compound, space group, system, method, result
Pb4SnS5, I4/m, -, DFT (PBEsol), ΔHf -0.54 eV per atom
orthorhombic InPd4Bi2Sb, Imm2, -, r2SCAN meta-GGA, ΔHf -0.39 eV per atom
monoclinic BaTiS4, C2/c, -, r2SCAN+D3(BJ), atomic volume 27.4 A^3/atom
ZrTaSeTe3, P3m1, "neutral Te vacancy (site 1 of 3), 24-atom cell", r2SCAN+D3(BJ), mean density of states in a window of roughly ±0.4 eV centred on EF 0.336 states/eV per atom